According to LDA, a neutral In interstitial in Y4InSnC2 [P-6m2] (32-atom cell, from the pure elements) (remark: doubtful: it includes the strain energy of another functional's geometry) has a ΔEf of -1.39 eV.
At the HSE06 level, a neutral vacancy on the Ti sublattice in trigonal HfTiGe [P31m, No. 157] (27-atom cell, μi = μi(pure element)) (remark: doubtful: it includes the strain energy of another functional's geometry) shows a ΔEf of 2.99 eV.
At the MACE-MPA-0 (machine-learned potential) level, a neutral Rb-on-Cs antisite defect in hexagonal CsRbY2Se4 [P-6m2, No. 187] (32-atom cell, μi = μi(pure element)) shows a ΔEf of 0.01 eV.
According to r2SCAN, a neutral Bi-on-Ag antisite defect in monoclinic AgZnBi [C2/m, No. 12] (24-atom cell, μi = μi(pure element)) (remark: doubtful: it includes the strain energy of another functional's geometry) has a ΔEf of 1.40 eV.
At the PBEsol level, a neutral Sc-on-Mg antisite in Mg2Y3Sc [P4/mmm] (54-atom cell, from the pure elements) shows a ΔEf of 0.41 eV.
According to r2SCAN+D3(BJ), a neutral vacancy on the Pd sublattice (12-fold site) in hexagonal Pd6Cu2Ge [P-62m, No. 189] (27-atom cell, μi = μi(pure element)) (remark: doubtful: it includes the strain energy of another functional's geometry) has a ΔEf of 1.60 eV.
At the r2SCAN level, a neutral Bi interstitial in HfPd9Bi2 [P4/mmm] (24-atom cell, from the pure elements) (remark: doubtful: the cell, or its vacuum, may be too small for this result) shows a ΔEf of 2.98 eV.
According to PBEsol, a neutral Sn-on-In antisite defect in tetragonal InSn2Se4 [I-42d, No. 122] (28-atom cell, μi = μi(pure element)) has a ΔEf of 0.53 eV.
At the MACE-MPA-0 (machine-learned potential) level, a neutral vacancy on the Y sublattice in tetragonal Y2Ir3PtSi4 [P-4m2, No. 115] (30-atom cell, μi = μi(pure element)) shows a ΔEf of 4.06 eV.
At the r2SCAN+rVV10 level, the neutral Ba self-interstitial in trigonal Ba2Sr7 [P-3m1, No. 164] (Ba-rich environment, 36 atoms per supercell) (remark: doubtful: it includes the strain energy of another functional's geometry) shows a ΔEf of 1.20 eV.
At the PBEsol level, neutral interstitial C in cubic Li3BaNb4O12 [Im-3, No. 204] (40-atom cell, μi = μi(pure element)) shows a ΔEf of 4.61 eV.
According to r2SCAN+D3(BJ), the neutral Cu self-interstitial in triclinic CuN3C3H4Cl [P-1, No. 2] (24-atom cell, μi = μi(pure element)) has a ΔEf of 2.79 eV.